Q: What does HSE give for a Pd-on-Ba substitution (Pd(Ba)) in tetragonal BaTiO3 (remark: the perfect host is probably unstable at 0 K)?
A: The highest stable charge is 2 e.

Q: What does HSE give for Te on Sb's site in Al2SbAs (space group P-4m2) (an ordered alloy) (remark: this method missed its lab check)?
A: The highest stable charge is 1 e and the lowest stable charge is 0.00 e.

Task: estimate the DD-RSH-CAM result for a Si-on-Se substitution (Si(Se)) in triclinic ordered GeSe0.25S0.75 (space group P-1, no. 2) (alloy with an ordered atomic arrangement) (remark: a further charge may be stable; a charge may not be stable).
Answer: highest stable charge 4 e

Q: What does DD-RSH-CAM give for Co at an interstitial site (Co(i)) in 2H-MoTe2 (remark: a lower state may be missing; this method missed its lab check)?
A: The highest stable charge is 1 e and the lowest stable charge is -1 e.

Q: What does r2SCAN+rVV10 with HSE06 band edges give for Cl at an interstitial site (Cl(i)) in monoclinic BiSbTe3 (space group P2/m, no. 10) (alloy with an ordered atomic arrangement) (remark: a lower state may be missing; this method missed its lab check)?
A: The highest stable charge is 1 e and the lowest stable charge is -1 e.

Task: estimate the r2SCAN with HSE06 band edges result for interstitial H in GaAl3P4 (space group P-43m) (an ordered alloy) (remark: a lower state may be missing).
Answer: highest stable charge 1 e and lowest stable charge -1 e

Q: What does DD-RSH-CAM give for P on O's site in Dy2O3 (space group Ia-3) (remark: this method missed its lab check)?
A: The highest stable charge is 7 e.

Task: estimate the DD-RSH-CAM result for Ar at an interstitial site (Ar(i)) in α-Bi2Se3 (remark: the carriers may be the host's own; a charge may not be stable; a lower state may be missing; the guest may have taken a host atom's site; a further charge may be stable; this method missed its lab check).
Answer: highest stable charge 2 e

Task: estimate the r2SCAN+rVV10 with HSE06 band edges result for a Bi-on-Cd substitution (Bi(Cd)) in cubic ordered Mg0.75Cd0.25Te (space group P-43m, no. 215) (alloy with an ordered atomic arrangement).
Answer: highest stable charge 1 e and lowest stable charge -1 e

Q: What does r2SCAN with HSE06 band edges give for B on As's site in Ga7AlAs8 (space group F-43m) (an ordered alloy, on the 16e site with 4 Ga neighbours at a mean 2.46 Å) (remark: a further charge may be stable)?
A: The highest stable charge is 0.00 e and the lowest stable charge is -2 e.

Q: What does DD-RSH-CAM give for a H-on-O substitution (H(O)) in orthorhombic ordered Mg0.5Zn0.5O (space group Pmc2_1, no. 26) (chemically ordered alloy, host site 2a with 2 Mg/2 Zn coordination, d_avg = 1.98 Å) (remark: this method missed its lab check)?
A: The highest stable charge is 1 e and the lowest stable charge is 0.00 e.

Q: What does r2SCAN with HSE06 band edges give for Sn on Ta's site in ferroelectric LiTaO3 (space group R3c) (remark: a further charge may be stable; this method missed its lab check)?
A: The highest stable charge is 1 e.

Q: What does r2SCAN+rVV10 with HSE06 band edges give for Ba on Al's site in GaAlSb2 (space group P-4m2) (an ordered alloy) (remark: a further charge may be stable; this method missed its lab check)?
A: The highest stable charge is 0.00 e and the lowest stable charge is -1 e.

Task: estimate the r2SCAN with HSE06 band edges result for a Ce-on-Mg substitution (Ce(Mg)) in normal spinel MgAl2O4 (remark: a further charge may be stable; not checked against measurements).
Answer: highest stable charge 2 e and lowest stable charge 0.00 e

Task: estimate the DD-RSH-CAM result for interstitial Cl in MgZnSe2 (space group P-4m2) (an ordered alloy) (remark: a lower state may be missing; a charge may not be stable; a further charge may be stable; the guest may have taken a host atom's site; this method missed its lab check).
Answer: highest stable charge 2 e

Q: What does HSE give for a Ca-on-Sb substitution (Ca(Sb)) in rhombohedral Sb2Te3 (space group R-3m, no. 166) (remark: this method missed its lab check)?
A: The highest stable charge is 0.00 e and the lowest stable charge is -1 e.